Relaxed structures from a DFT study of As on Ga's site near the interface of pseudomorphic In0.5Ga0.5As on InP(001)

They can include metastable forms and reference structures, such as a clean host or a free molecule. Learned potentials proposed many of the starting structures, and made any amorphous part.

A periodic cell (As57Ga23In72P40, charge -2), relaxed in r2SCAN:
192
Lattice="11.8138 0 0 0 11.8138 0 0 0 35.5036" pbc="T T T"
As 10.28 7.465 0.748
As 4.372 1.563 0.752
As 10.277 1.563 0.759
As 1.529 4.335 0.754
As 7.437 4.332 0.758
As 4.371 7.471 0.759
As 1.529 10.238 0.758
As 7.435 10.244 0.752
Ga 2.947 2.944 2.227
Ga 8.854 2.943 2.239
In 5.902 5.899 2.206
In 11.807 5.898 2.204
Ga 8.855 8.847 2.217
Ga 2.949 8.852 2.239
In 5.897 11.806 2.204
In 11.807 11.804 2.207
As 7.499 1.45 3.674
As 1.6 1.454 3.667
As 4.295 4.432 3.665
As 10.208 4.434 3.675
As 1.594 7.359 3.674
As 7.506 7.368 3.662
As 4.297 10.345 3.677
As 10.206 10.323 3.659
In 5.894 2.944 5.137
In 11.81 2.938 5.136
Ga 8.853 5.906 5.149
In 5.904 8.85 5.136
In 11.812 8.853 5.146
Ga 8.847 11.773 5.137
Ga 2.945 5.89 5.152
Ga 2.942 11.807 5.162
As 10.228 1.414 6.557
As 4.307 1.464 6.608
As 1.585 4.418 6.603
As 7.483 4.437 6.579
As 4.307 7.368 6.585
As 10.223 7.369 6.606
As 1.585 10.333 6.612
As 7.481 10.326 6.611
Ga 8.846 2.893 7.973
Ga 2.942 2.937 8.082
In 0.002 5.897 8.098
In 5.889 5.903 8.081
Ga 2.958 8.845 8.069
Ga 8.856 8.843 8.076
In 5.882 11.797 8.11
In 11.793 11.788 8.112
As 10.225 4.303 9.426
As 1.58 1.47 9.549
As 7.491 1.503 9.494
As 4.301 4.417 9.537
As 1.599 7.392 9.538
As 7.469 7.389 9.524
As 4.306 10.295 9.56
As 10.177 10.331 9.554
Ga 8.843 5.773 10.818
In 5.887 2.925 11.014
In 0.001 2.959 11.045
Ga 2.957 5.909 11.012
In 11.761 8.82 11.019
Ga 2.93 11.783 11.014
Ga 8.731 11.797 11.017
In 6.01 8.97 11.096
As 10.248 7.094 12.248
As 7.5 4.426 12.435
As 4.348 7.405 12.445
As 4.324 1.421 12.476
As 10.199 1.456 12.452
As 1.617 4.436 12.495
As 1.534 10.329 12.493
As 7.706 10.254 12.6
Ga 2.986 2.941 13.896
Ga 8.863 2.95 13.912
In 5.939 5.933 13.928
Ga 2.959 8.857 13.913
In 6.006 11.757 13.863
In 11.763 0.011 14.002
In 11.78 5.908 13.956
As 9.432 8.38 14.36
As 1.621 1.506 15.404
As 7.463 1.551 15.407
As 4.316 4.441 15.392
As 10.211 4.391 15.421
As 1.571 7.436 15.393
As 4.333 10.338 15.37
As 7.534 7.317 15.522
As 10.178 10.523 15.623
Ga 2.963 5.954 16.81
Ga 2.958 11.801 16.831
Ga 8.852 0.21 16.943
In 0.027 2.964 16.902
In 5.878 2.985 16.904
Ga 8.847 5.821 16.92
In 5.94 8.922 16.884
In 11.749 8.887 16.871
As 4.359 1.382 18.332
As 1.565 4.563 18.323
As 4.398 7.319 18.315
As 10.268 7.278 18.339
As 1.554 10.412 18.333
As 7.47 10.492 18.346
As 10.3 1.49 18.444
As 7.433 4.474 18.419
In 5.904 0.013 19.944
In 2.954 2.967 19.877
In 0.014 5.93 19.934
In 5.9 5.925 19.94
In 2.983 8.879 19.886
In 8.867 8.874 19.876
In 0.03 11.811 19.926
In 8.868 2.991 20.006
P 1.476 1.516 21.405
P 7.372 1.491 21.443
P 4.433 4.419 21.405
P 1.493 7.422 21.401
P 7.376 7.429 21.402
P 4.445 10.331 21.422
P 10.354 10.325 21.396
P 10.369 4.464 21.454
In 2.958 0.019 22.855
In 0.01 2.964 22.904
In 5.904 2.968 22.902
In 2.953 5.914 22.856
In 8.863 5.952 22.871
In 0.011 8.872 22.884
In 5.913 8.873 22.902
In 8.869 11.804 22.864
P 4.426 1.482 24.368
P 10.335 1.475 24.36
P 1.49 4.447 24.37
P 7.394 4.456 24.357
P 4.427 7.383 24.36
P 10.344 7.404 24.371
P 7.396 10.346 24.375
P 1.487 10.358 24.356
In 0.004 0.007 25.828
In 5.91 0.009 25.83
In 2.957 2.963 25.837
In 8.862 2.963 25.822
In 0.003 5.917 25.83
In 5.909 5.916 25.83
In 2.955 8.869 25.824
In 8.869 8.872 25.843
P 1.477 1.482 27.311
P 7.386 1.486 27.307
P 4.437 4.439 27.313
P 10.34 4.437 27.306
P 1.479 7.392 27.309
P 7.386 7.389 27.311
P 4.434 10.344 27.307
P 10.346 10.35 27.317
In 2.954 0.003 28.781
In 8.861 0.009 28.783
In 0 2.958 28.779
In 5.908 2.958 28.782
In 2.954 5.913 28.782
In 8.861 5.909 28.782
In 0.002 8.864 28.784
In 5.908 8.865 28.779
P 4.425 1.487 30.255
P 10.333 1.49 30.256
P 1.483 4.425 30.254
P 7.39 4.425 30.257
P 4.426 7.396 30.255
P 10.332 7.393 30.256
P 1.484 10.332 30.257
P 7.39 10.333 30.255
In 5.905 0 31.712
In 11.812 0.001 31.711
In -0.001 5.907 31.711
In 5.905 5.908 31.711
In 2.952 2.954 31.753
In 8.859 2.954 31.752
In 2.953 8.861 31.752
In 8.858 8.861 31.752
P 1.468 1.452 33.205
P 7.376 1.453 33.202
P 4.436 4.453 33.203
P 10.342 4.45 33.203
P 1.471 7.359 33.202
P 7.375 7.359 33.204
P 4.435 10.359 33.204
P 10.342 10.359 33.203
In 11.809 2.949 34.663
In 5.905 2.95 34.661
In 2.951 5.905 34.713
In 8.856 5.899 34.71
In 5.903 8.857 34.662
In 11.812 8.857 34.66
In 2.949 11.808 34.714
In 8.857 11.812 34.712

A periodic cell (As57Ga23In72P40, charge -2), relaxed in r2SCAN:
192
Lattice="11.8138 0 0 0 11.8138 0 0 0 35.5036" pbc="T T T"
As 7.439 10.257 0.748
As 4.376 1.573 0.754
As 10.281 1.576 0.759
As 1.534 4.345 0.752
As 7.441 4.344 0.759
As 4.375 7.483 0.759
As 10.283 7.479 0.753
As 1.533 10.25 0.759
In 0.002 0.008 2.206
In 5.91 0.009 2.204
Ga 2.957 2.963 2.227
Ga 8.864 2.964 2.239
In 0.006 5.915 2.203
In 5.911 5.916 2.207
Ga 2.956 8.869 2.239
Ga 8.862 8.874 2.217
As 1.608 1.474 3.666
As 7.509 1.472 3.675
As 4.303 4.453 3.668
As 10.218 4.458 3.674
As 1.606 7.376 3.677
As 7.511 7.397 3.66
As 4.309 10.362 3.675
As 10.21 10.353 3.663
Ga 8.865 0.003 5.149
In 0.011 2.964 5.137
In 5.908 2.97 5.135
Ga 8.872 5.949 5.137
In 0.001 8.871 5.135
In 5.906 8.869 5.147
Ga 2.96 0.018 5.152
Ga 2.963 5.916 5.162
As 4.319 1.491 6.603
As 10.234 1.473 6.581
As 1.597 4.445 6.608
As 7.49 4.494 6.558
As 4.318 7.39 6.614
As 10.236 7.396 6.612
As 1.596 10.354 6.585
As 7.495 10.353 6.606
Ga 8.873 3.017 7.974
In 0.015 0.005 8.081
In 5.902 0.011 8.097
Ga 2.962 2.972 8.081
In 0.021 5.925 8.11
In 5.925 5.935 8.11
Ga 2.944 8.878 8.07
Ga 8.863 8.881 8.077
As 7.493 1.604 9.426
As 1.602 1.492 9.537
As 4.323 4.439 9.549
As 10.227 4.406 9.496
As 4.304 10.33 9.537
As 10.248 10.333 9.526
As 1.595 7.427 9.563
As 7.54 7.392 9.553
Ga 8.871 0.133 10.82
Ga 2.948 0.001 11.011
In 0.016 2.982 11.014
In 5.903 2.95 11.042
Ga 2.974 5.939 11.014
Ga 8.985 5.927 11.018
In 5.955 8.903 11.016
In 11.706 8.755 11.1
As 7.47 10.622 12.25
As 10.218 1.48 12.435
As 1.558 10.318 12.445
As 4.287 1.474 12.494
As 1.579 4.487 12.477
As 7.52 4.45 12.451
As 4.37 7.393 12.492
As 10.012 7.467 12.604
Ga 2.92 2.969 13.898
Ga 8.858 2.957 13.911
In 11.717 5.967 13.867
Ga 2.948 8.867 13.912
In 11.781 11.79 13.929
In 5.939 0.006 13.952
In 5.955 5.894 13.999
As 8.305 9.327 14.356
As 1.591 1.467 15.392
As 7.511 1.517 15.42
As 4.285 4.402 15.404
As 10.26 4.354 15.406
As 1.576 7.386 15.37
As 4.339 10.289 15.39
As 10.191 10.405 15.529
As 7.543 7.19 15.623
Ga 2.954 5.924 16.832
Ga 2.947 11.769 16.809
Ga 8.876 0.091 16.922
In 0.032 2.925 16.905
In 5.882 2.944 16.901
Ga 8.873 5.695 16.943
In 5.981 8.84 16.863
In 11.785 8.8 16.889
As 4.344 1.346 18.323
As 1.551 4.529 18.331
As 10.252 7.229 18.347
As 4.36 7.314 18.328
As 1.513 10.404 18.317
As 7.456 10.445 18.339
As 10.291 1.435 18.42
As 7.422 4.418 18.443
In 2.954 2.942 19.878
In 0.004 5.893 19.945
In 5.879 5.912 19.923
In 2.929 8.842 19.885
In 8.856 8.848 19.876
In 0.009 11.797 19.941
In 5.893 11.79 19.933
In 8.853 2.917 20.006
P 1.475 1.489 21.405
P 4.433 4.394 21.403
P 10.35 4.415 21.443
P 1.464 7.391 21.419
P 7.368 7.397 21.395
P 4.415 10.299 21.402
P 10.346 10.293 21.402
P 7.352 1.442 21.453
In 0.004 2.938 22.903
In 5.897 2.943 22.902
In 2.95 5.888 22.854
In 8.852 5.916 22.863
In 5.897 8.849 22.884
In 11.808 8.847 22.901
In 2.953 11.807 22.856
In 8.859 11.769 22.871
P 4.416 1.46 24.369
P 10.327 1.451 24.358
P 1.482 4.425 24.368
P 7.385 4.431 24.358
P 4.42 7.363 24.356
P 10.324 7.373 24.373
P 1.479 10.337 24.359
P 7.377 10.316 24.371
In 2.95 2.945 25.837
In 8.859 2.945 25.822
In 5.904 5.9 25.828
In 11.81 5.898 25.829
In 8.854 8.849 25.843
In 2.952 8.852 25.824
In 5.904 11.805 25.829
In 11.812 11.804 25.83
P 1.47 1.468 27.312
P 7.38 1.47 27.306
P 4.429 4.425 27.31
P 10.334 4.421 27.307
P 1.473 7.377 27.306
P 7.376 7.372 27.316
P 4.428 10.329 27.308
P 10.335 10.332 27.311
In 5.906 2.949 28.779
In 11.811 2.949 28.781
In 2.951 5.904 28.781
In 8.859 5.898 28.783
In 5.904 8.856 28.782
In 11.812 8.855 28.779
In 2.952 11.808 28.781
In 8.858 11.811 28.782
P 4.422 1.482 30.255
P 10.329 1.482 30.256
P 1.48 4.419 30.255
P 7.386 4.417 30.256
P 4.421 7.388 30.256
P 10.329 7.388 30.255
P 1.479 10.325 30.255
P 7.387 10.327 30.256
In 0 -0.001 31.711
In 5.906 0 31.711
In 0 5.906 31.712
In 5.907 5.906 31.711
In 2.953 2.953 31.753
In 8.86 2.953 31.752
In 2.952 8.86 31.752
In 8.86 8.86 31.752
P 1.469 1.454 33.204
P 7.376 1.456 33.203
P 4.436 4.455 33.204
P 10.342 4.453 33.202
P 1.47 7.362 33.204
P 7.376 7.361 33.204
P 4.434 10.361 33.202
P 10.343 10.361 33.204
In 2.954 0.003 34.713
In 8.864 0.009 34.71
In 0 2.957 34.661
In 5.91 2.958 34.663
In 2.957 5.913 34.713
In 8.863 5.909 34.712
In 0.003 8.864 34.662
In 5.907 8.865 34.66

A periodic cell (As57Ga23In72P40, charge -1, net moment 1 μB), relaxed in r2SCAN:
192
Lattice="11.8138 0 0 0 11.8138 0 0 0 35.5036" pbc="T T T"
As 4.379 1.574 0.757
As 10.285 1.575 0.76
As 1.538 4.342 0.756
As 7.445 4.342 0.76
As 4.379 7.481 0.759
As 10.287 7.481 0.758
As 1.537 10.248 0.76
As 7.444 10.253 0.753
In 0.006 0.006 2.202
In 5.915 0.007 2.2
Ga 2.961 2.961 2.231
Ga 8.868 2.962 2.237
In 0.01 5.914 2.201
In 5.915 5.915 2.203
Ga 2.96 8.866 2.237
Ga 8.866 8.872 2.227
As 1.611 1.469 3.67
As 7.515 1.469 3.675
As 4.311 4.454 3.672
As 10.221 4.456 3.675
As 1.611 7.373 3.678
As 7.516 7.387 3.667
As 4.314 10.361 3.674
As 10.217 10.357 3.672
In 0.013 2.962 5.131
In 5.914 2.965 5.132
Ga 8.875 5.936 5.144
In 0.006 8.867 5.133
In 5.912 8.868 5.138
Ga 2.964 0.011 5.151
Ga 8.867 0.005 5.153
Ga 2.966 5.914 5.16
As 4.324 1.487 6.602
As 10.237 1.478 6.59
As 1.601 4.439 6.605
As 7.499 4.473 6.573
As 4.325 7.391 6.61
As 10.238 7.394 6.611
As 1.602 10.347 6.591
As 7.501 10.348 6.605
Ga 8.873 2.997 8.005
In 0.015 0 8.076
In 5.908 0.007 8.088
Ga 2.966 2.965 8.073
In 0.023 5.919 8.097
In 5.928 5.93 8.098
Ga 2.954 8.871 8.069
Ga 8.867 8.876 8.073
As 1.607 1.486 9.531
As 7.502 1.563 9.461
As 4.328 4.435 9.54
As 10.233 4.411 9.505
As 7.545 7.383 9.547
As 4.316 10.328 9.538
As 10.256 10.323 9.528
As 1.605 7.413 9.552
Ga 8.893 0.093 10.859
In 0.022 2.973 11.006
In 5.913 2.959 11.03
Ga 2.974 5.926 11.002
Ga 8.98 5.931 11.02
In 5.947 8.87 11.007
Ga 2.944 11.805 11
In 11.726 8.747 11.082
As 7.465 10.564 12.293
As 10.219 1.485 12.441
As 1.565 10.313 12.439
As 4.278 1.49 12.469
As 1.584 4.479 12.471
As 7.524 4.453 12.451
As 4.351 7.389 12.485
As 10.039 7.465 12.581
In 5.895 0.035 13.945
Ga 2.921 2.972 13.903
Ga 8.853 2.959 13.917
In 11.722 5.964 13.857
Ga 2.946 8.869 13.916
In 11.8 11.804 13.908
In 5.937 5.894 13.97
As 8.165 9.481 14.529
As 1.592 1.475 15.391
As 7.507 1.511 15.416
As 4.295 4.399 15.402
As 10.257 4.369 15.395
As 1.578 7.379 15.363
As 4.329 10.291 15.398
As 10.231 10.397 15.518
As 7.516 7.24 15.582
Ga 2.939 5.907 16.824
Ga 2.947 11.778 16.815
Ga 8.87 0.073 16.916
In 0.019 2.93 16.902
In 5.888 2.942 16.904
Ga 8.892 5.747 16.917
In 5.915 8.825 16.924
In 11.808 8.784 16.903
As 4.346 1.353 18.323
As 1.543 4.522 18.33
As 4.325 7.282 18.35
As 1.513 10.414 18.315
As 7.444 10.439 18.34
As 10.282 1.429 18.401
As 7.426 4.458 18.403
As 10.254 7.244 18.352
In 2.95 2.941 19.882
In 0.002 5.892 19.947
In 5.883 5.906 19.937
In 2.92 8.853 19.897
In 8.849 8.855 19.888
In 0 11.8 19.942
In 5.892 11.798 19.939
In 8.846 2.936 19.976
P 1.469 1.49 21.4
P 7.355 1.462 21.434
P 4.429 4.392 21.401
P 10.345 4.413 21.43
P 1.458 7.393 21.416
P 7.366 7.398 21.396
P 4.417 10.303 21.399
P 10.342 10.298 21.4
In 0 2.94 22.901
In 5.896 2.944 22.905
In 2.949 5.892 22.857
In 8.851 5.912 22.864
In 11.804 8.849 22.904
In 5.895 8.851 22.89
In 2.948 11.807 22.858
In 8.856 11.784 22.867
P 4.415 1.46 24.363
P 10.326 1.455 24.355
P 1.479 4.427 24.361
P 7.383 4.432 24.356
P 4.419 7.366 24.354
P 10.322 7.373 24.367
P 1.477 10.338 24.357
P 7.378 10.325 24.362
In 2.949 2.947 25.836
In 8.857 2.946 25.825
In 5.903 5.901 25.83
In 11.81 5.899 25.83
In 2.95 8.853 25.826
In 8.852 8.853 25.84
In 5.903 11.806 25.83
In 11.81 11.806 25.831
P 1.47 1.47 27.309
P 7.379 1.471 27.304
P 4.429 4.426 27.308
P 10.335 4.423 27.305
P 1.472 7.378 27.305
P 7.376 7.375 27.312
P 4.428 10.33 27.306
P 10.334 10.333 27.309
In 5.907 2.95 28.78
In 11.812 2.95 28.781
In 2.952 5.904 28.782
In 8.86 5.901 28.782
In 5.904 8.857 28.783
In 11.812 8.857 28.78
In 2.953 11.809 28.782
In 8.859 11.812 28.782
P 4.424 1.482 30.254
P 10.33 1.483 30.256
P 1.481 4.42 30.255
P 7.388 4.418 30.255
P 4.422 7.389 30.256
P 10.331 7.388 30.254
P 1.481 10.326 30.254
P 7.388 10.327 30.255
In 0.002 0 31.71
In 5.908 0 31.711
In 0.002 5.907 31.711
In 5.909 5.907 31.711
In 2.955 2.953 31.752
In 8.862 2.954 31.753
In 2.954 8.86 31.753
In 8.862 8.86 31.752
P 1.472 1.454 33.205
P 7.379 1.455 33.204
P 4.439 4.454 33.205
P 10.345 4.455 33.205
P 1.472 7.361 33.205
P 7.379 7.361 33.205
P 4.437 10.362 33.205
P 10.345 10.361 33.204
In 2.957 0.003 34.714
In 8.866 0.006 34.711
In 0.004 2.956 34.66
In 5.912 2.958 34.661
In 2.959 5.911 34.713
In 8.865 5.91 34.714
In 0.004 8.864 34.66
In 5.91 8.864 34.66

A periodic cell (As57Ga23In72P40, charge -1, net moment 1 μB), relaxed in r2SCAN:
192
Lattice="11.8138 0 0 0 11.8138 0 0 0 35.5036" pbc="T T T"
As 4.374 1.575 0.755
As 10.279 1.577 0.76
As 1.531 4.345 0.754
As 7.44 4.343 0.76
As 4.373 7.484 0.76
As 10.283 7.479 0.753
As 1.532 10.249 0.761
As 7.435 10.256 0.751
In 5.905 0.008 2.2
In 11.812 0.007 2.201
Ga 2.953 2.962 2.225
Ga 8.86 2.961 2.238
In 0.002 5.914 2.199
In 5.908 5.915 2.201
Ga 2.953 8.868 2.238
Ga 8.858 8.87 2.214
As 1.604 1.472 3.666
As 7.505 1.468 3.678
As 4.3 4.453 3.667
As 10.213 4.458 3.676
As 1.602 7.374 3.678
As 7.51 7.391 3.66
As 4.304 10.364 3.678
As 10.204 10.353 3.662
In 0.006 2.962 5.127
In 5.9 2.966 5.129
Ga 8.861 5.939 5.138
In 5.91 8.871 5.133
In 11.806 8.87 5.127
Ga 8.857 11.808 5.145
Ga 2.949 0.015 5.153
Ga 2.957 5.912 5.155
As 4.313 1.488 6.604
As 10.231 1.464 6.574
As 1.591 4.44 6.605
As 7.483 4.479 6.568
As 4.322 7.39 6.598
As 10.227 7.395 6.609
As 7.492 10.347 6.613
As 1.577 10.354 6.59
Ga 8.856 2.976 7.97
Ga 2.943 8.871 8.04
In 5.892 0.007 8.095
In 11.809 0.005 8.089
Ga 2.953 2.965 8.073
In 0.008 5.919 8.093
In 5.911 5.931 8.098
Ga 8.861 8.87 8.076
As 1.592 1.493 9.54
As 7.487 1.577 9.453
As 4.309 4.441 9.543
As 10.227 4.369 9.472
As 1.605 7.414 9.534
As 4.28 10.326 9.521
As 10.202 10.355 9.549
As 7.51 7.406 9.559
Ga 8.837 0.132 10.915
Ga 8.872 5.828 10.927
In 0.007 2.967 11.026
In 5.899 2.962 11.024
Ga 2.968 5.938 11.011
In 0 8.877 11.02
In 5.918 8.919 11.022
Ga 2.938 11.809 11.002
As 7.445 10.562 12.333
As 10.323 7.185 12.362
As 4.299 1.469 12.47
As 10.235 1.474 12.473
As 7.496 4.449 12.476
As 1.606 4.455 12.476
As 4.355 7.386 12.486
As 1.571 10.361 12.501
As 8.626 8.56 13.616
Ga 2.929 2.933 13.905
Ga 8.862 2.954 13.913
Ga 2.961 8.86 13.914
In 5.908 0.048 13.971
In 0.038 5.87 14.024
In 5.911 5.892 14.013
In 11.731 11.755 14.029
As 1.586 1.467 15.399
As 7.521 1.523 15.431
As 4.275 4.376 15.412
As 10.219 4.372 15.439
As 1.599 7.44 15.432
As 10.072 10.237 15.383
As 4.338 10.296 15.403
As 7.514 7.267 15.561
Ga 2.951 5.909 16.845
Ga 2.955 11.788 16.834
Ga 8.909 0.011 16.85
In 0.016 2.92 16.925
In 5.898 2.95 16.918
In 5.934 8.853 16.931
In 11.753 8.903 16.881
Ga 8.876 5.808 16.958
As 4.361 1.357 18.335
As 1.545 4.523 18.339
As 4.367 7.279 18.344
As 1.538 10.415 18.331
As 7.465 10.45 18.344
As 10.276 1.388 18.381
As 7.439 4.457 18.416
As 10.293 7.269 18.357
In 2.957 2.942 19.889
In 2.947 8.848 19.893
In 8.863 8.85 19.888
In 0.013 11.802 19.943
In 5.906 11.799 19.946
In 8.867 2.918 19.966
In 0.013 5.898 19.958
In 5.903 5.901 19.954
P 1.476 1.493 21.406
P 7.367 1.463 21.439
P 4.435 4.395 21.408
P 10.352 4.41 21.429
P 1.478 7.396 21.418
P 7.378 7.403 21.405
P 4.431 10.303 21.405
P 10.35 10.302 21.402
In 0.007 2.945 22.906
In 5.905 2.944 22.907
In 2.958 5.894 22.865
In 8.863 5.91 22.865
In 0.002 8.852 22.901
In 5.907 8.855 22.898
In 2.957 11.808 22.858
In 8.866 11.785 22.871
P 4.422 1.461 24.366
P 10.334 1.458 24.359
P 1.486 4.43 24.367
P 7.39 4.434 24.358
P 4.428 7.369 24.36
P 10.333 7.375 24.367
P 1.484 10.34 24.358
P 7.389 10.328 24.369
In 2.955 2.947 25.837
In 8.863 2.948 25.827
In 0.002 5.902 25.833
In 5.91 5.902 25.833
In 2.955 8.855 25.829
In 8.862 8.853 25.841
In 0.003 11.808 25.833
In 5.909 11.808 25.832
P 1.475 1.472 27.311
P 7.384 1.474 27.307
P 4.434 4.427 27.31
P 10.339 4.426 27.308
P 1.476 7.381 27.308
P 7.382 7.377 27.314
P 4.432 10.333 27.308
P 10.34 10.335 27.312
In 8.862 -0.001 28.783
In 0.001 2.951 28.782
In 5.909 2.951 28.781
In 2.955 5.905 28.782
In 8.863 5.902 28.784
In 0.002 8.858 28.782
In 5.908 8.858 28.782
In 2.955 11.81 28.783
P 4.425 1.484 30.256
P 10.332 1.485 30.257
P 1.483 4.422 30.256
P 7.389 4.421 30.257
P 4.425 7.391 30.256
P 10.332 7.391 30.257
P 1.483 10.328 30.256
P 7.39 10.329 30.256
In 0.001 0.001 31.711
In 5.908 0.001 31.711
In 0.002 5.908 31.711
In 5.908 5.908 31.711
In 2.955 2.954 31.753
In 8.862 2.954 31.751
In 2.954 8.861 31.751
In 8.861 8.861 31.753
P 1.47 1.455 33.206
P 7.377 1.458 33.204
P 4.437 4.457 33.206
P 10.343 4.455 33.204
P 1.472 7.363 33.204
P 7.377 7.362 33.206
P 4.434 10.363 33.204
P 10.344 10.364 33.206
In 2.953 0.003 34.713
In 8.861 0.007 34.71
In -0.001 2.957 34.659
In 5.909 2.958 34.659
In 2.955 5.913 34.712
In 8.861 5.909 34.711
In 0.002 8.864 34.658
In 5.905 8.865 34.658

A periodic cell (As57Ga23In72P40), relaxed in r2SCAN:
192
Lattice="11.8138 0 0 0 11.8138 0 0 0 35.5036" pbc="T T T"
As 4.365 1.58 0.762
As 10.271 1.579 0.761
As 1.524 4.346 0.761
As 7.43 4.346 0.763
As 4.365 7.487 0.761
As 10.271 7.488 0.762
As 1.523 10.253 0.762
As 7.43 10.255 0.762
In 5.896 0.011 2.201
In 11.803 0.01 2.2
Ga 2.944 2.965 2.235
Ga 8.85 2.963 2.236
In 5.897 5.918 2.2
In 11.804 5.917 2.197
Ga 2.945 8.871 2.235
Ga 8.849 8.873 2.235
As 1.589 1.473 3.678
As 7.496 1.472 3.681
As 4.292 4.462 3.68
As 10.2 4.461 3.676
As 1.59 7.379 3.677
As 7.495 7.384 3.679
As 4.292 10.368 3.68
As 10.198 10.368 3.68
In 5.895 2.97 5.131
In 11.801 2.967 5.128
Ga 8.849 5.925 5.149
In 5.893 8.878 5.136
In 11.804 8.875 5.129
Ga 2.938 0.014 5.157
Ga 8.844 0.011 5.16
Ga 2.939 5.922 5.157
As 4.301 1.494 6.603
As 10.21 1.495 6.604
As 1.574 4.445 6.608
As 7.481 4.459 6.599
As 4.295 7.404 6.609
As 10.215 7.397 6.603
As 7.484 10.347 6.616
As 1.572 10.352 6.609
Ga 8.841 2.98 8.05
In 5.886 0.018 8.08
In 11.787 0.008 8.081
Ga 2.937 2.968 8.064
In 5.893 5.936 8.078
In 11.802 5.926 8.081
Ga 2.935 8.88 8.076
Ga 8.856 8.865 8.071
As 1.572 1.497 9.529
As 7.48 1.525 9.509
As 10.205 4.443 9.537
As 4.294 4.45 9.526
As 7.459 7.434 9.544
As 4.299 10.342 9.539
As 10.168 10.372 9.541
As 1.565 7.414 9.556
Ga 2.945 0.02 10.977
In 5.878 2.965 10.994
In 11.794 2.959 11.013
Ga 2.961 5.939 10.992
Ga 8.783 5.901 10.956
In 11.788 8.936 11.005
Ga 8.723 11.807 11.01
In 5.976 9.008 11.07
As 10.19 1.46 12.439
As 1.639 4.409 12.444
As 10.267 7.294 12.424
As 4.344 7.419 12.432
As 4.321 1.454 12.46
As 7.498 4.419 12.467
As 1.61 10.351 12.473
As 7.671 10.272 12.565
In 5.982 11.76 13.828
In 11.808 0.012 13.903
Ga 2.976 2.926 13.905
Ga 8.879 2.938 13.926
In 5.891 5.899 13.895
Ga 2.973 8.844 13.922
In 0.067 5.835 13.954
As 9.692 8.034 14.732
As 1.595 1.49 15.4
As 7.468 1.506 15.374
As 4.316 4.406 15.398
As 10.219 4.39 15.416
As 1.606 7.413 15.409
As 4.333 10.343 15.354
As 7.471 7.324 15.499
As 10.226 10.352 15.456
Ga 8.785 0.041 16.849
Ga 2.964 5.91 16.828
Ga 2.974 11.808 16.815
In 0.01 2.944 16.909
In 5.899 2.943 16.898
Ga 8.844 5.815 16.929
In 5.887 8.933 16.913
In 0.05 8.879 16.967
As 4.365 1.37 18.326
As 10.284 1.35 18.32
As 1.556 4.526 18.324
As 4.4 7.273 18.312
As 10.284 7.267 18.34
As 7.437 4.452 18.393
As 1.606 10.445 18.361
As 7.461 10.433 18.358
In 2.957 2.947 19.888
In 8.883 2.902 19.924
In 0.015 5.894 19.945
In 2.993 8.838 19.902
In 8.881 8.837 19.904
In 0.016 11.798 19.941
In 5.902 11.812 19.947
In 5.914 5.896 19.952
P 1.475 1.496 21.393
P 7.38 1.473 21.415
P 4.438 4.398 21.396
P 10.357 4.393 21.397
P 1.487 7.396 21.393
P 7.382 7.398 21.4
P 4.451 10.306 21.407
P 10.355 10.305 21.396
In 0.01 2.945 22.903
In 5.912 2.948 22.899
In 2.96 5.896 22.862
In 8.869 5.895 22.854
In 0.014 8.85 22.894
In 5.919 8.853 22.907
In 2.956 11.807 22.855
In 8.869 11.794 22.868
P 4.427 1.463 24.349
P 7.395 4.433 24.35
P 10.339 7.368 24.345
P 1.487 10.339 24.35
P 10.336 1.461 24.352
P 1.488 4.431 24.355
P 4.429 7.369 24.352
P 7.398 10.333 24.362
In 2.959 2.947 25.832
In 8.864 2.947 25.829
In 0.004 5.902 25.83
In 5.912 5.901 25.831
In 8.871 8.848 25.833
In 2.958 8.855 25.829
In 0.005 11.807 25.831
In 5.91 11.809 25.83
P 1.477 1.473 27.303
P 7.383 1.474 27.302
P 4.434 4.428 27.303
P 10.339 4.427 27.302
P 1.477 7.381 27.302
P 7.385 7.378 27.304
P 4.433 10.335 27.302
P 10.342 10.333 27.304
In 0.001 2.952 28.78
In 5.908 2.952 28.781
In 2.955 5.905 28.781
In 8.862 5.903 28.783
In 0.003 8.858 28.782
In 5.909 8.859 28.78
In 2.955 11.812 28.782
In 8.861 11.811 28.78
P 4.423 1.486 30.253
P 10.329 1.486 30.252
P 1.481 4.423 30.253
P 7.388 4.423 30.255
P 4.423 7.393 30.253
P 10.33 7.392 30.254
P 1.482 10.33 30.255
P 7.388 10.33 30.253
In 5.905 0.002 31.711
In 11.811 0.002 31.711
In 5.905 5.909 31.711
In 11.812 5.909 31.711
In 2.951 2.956 31.752
In 8.858 2.955 31.753
In 2.952 8.862 31.753
In 8.858 8.862 31.752
P 1.465 1.458 33.206
P 7.372 1.458 33.206
P 4.431 4.459 33.206
P 10.338 4.459 33.206
P 1.466 7.365 33.206
P 7.372 7.365 33.206
P 4.431 10.366 33.207
P 10.338 10.366 33.206
In 2.947 0.006 34.714
In 8.854 0.006 34.713
In 5.901 2.959 34.66
In 11.808 2.959 34.66
In 2.949 5.913 34.713
In 8.854 5.913 34.714
In 5.902 8.867 34.66
In 11.808 8.866 34.66
